Computed values

When Mg$_{15}$OsSi$_{16}$O$_{48}$ [Cm] is calculated with DFT (r2SCAN), the bulk modulus is 220 GPa.

When Hf$_{4}$PdAg [P4/mmm] is calculated with DFT (r2SCAN), the formation energy is -0.31 eV per atom.

We ran DFT (r2SCAN) on LaTaN$_{3}$ [Imma] and found that its magnetization M is 0.20 μB per atom.

We ran DFT (r2SCAN) on the (11-22) surface of Nb5N6 [P63/mcm] and found that its specific surface energy is 2.15 J m-2.

We ran DFT (r2SCAN) on HfMnGe [Pnma] (elements: metals) and found that its minimum site-exchange energy of two unlike atoms is 2.42 eV.

We ran DFT (r2SCAN) on chlorine dissolved at low concentration in V$_{4}$GaC$_{3}$ [P6$_{3}$/mmc] and found that its ΔH$_{sol}$(Cl on C site) is 2.42 eV, its enthalpy of solution of Cl substituting for C at the solubility limit is 4.42 eV and its ΔV per Cl-for-C substitution is 12.1 Å3.

We ran r2SCAN+U on MnGeO$_{3}$ (manganese metagermanate) [C2/c] and found that its rigidity modulus is 51 GPa and its modulus of elasticity in tension is 133 GPa.

We ran the study of doping limits (r2SCAN+rVV10, against HSE06's band edges) on BiGeTe$_{3}$ [P$\bar{3}$1m] and found that its n-type dopability limit below the conduction-band minimum (CBM) is 0.094 eV and its p-type doping limit relative to the valence band maximum is -0.34 eV.

We ran DFT (r2SCAN) on La$_{2}$Mn$_{2}$Ge$_{2}$N [C2/m] and found that its maximum local magnetic moment is 3.12 Bohr magnetons, its magnetization is 0.00 T, its absolute value of the spin polarization at E$_{F}$ is 0.00 % and its energy by which FM order is favored over the best competing order is -150 meV per magnetic atom.

We ran r2SCAN+U on a neutral Ni monovacancy (V$_\text{Ni}$) in Ni$_{5}$ZrO$_{4}$(BO$_{3}$)$_{2}$ [Pmc2$_{1}$] (under nickel-rich conditions) and found that its E$_{f}$ is 1.77 eV.

We ran DFT (r2SCAN) on RhGaGe [P2$_{1}$/m] and found that its volume per atom is 16.8 Å³ per atom.

When GeO (germanium(II) oxide) [P2$_{1}$2$_{1}$2$_{1}$] is calculated with hybrid DFT (HSE06), the calculated bandgap is 1.64 eV.

When Ga2AlN3 [Cmc21] is calculated with DFT (r2SCAN), the volume per atom is 11.1 Å³ per atom.

When Ti$_{6}$Fe$_{7}$Al$_{16}$ [Fm$\bar{3}$m] (compare: elements) is calculated with BEEF-vdW, the E$_{f}$ (BEEF-vdW) is -0.356 eV per atom and the formation energy uncertainty from the BEEF-vdW ensemble is 0.030 eV per atom.

We ran DFT (r2SCAN) on TiMo$_{7}$ [P4/mmm] and found that its volume per atom is 15.6 Å³ per atom.

When ZnTiF6 [R-3] is calculated with hybrid DFT (HSE06), the calculated bandgap is 6.55 eV.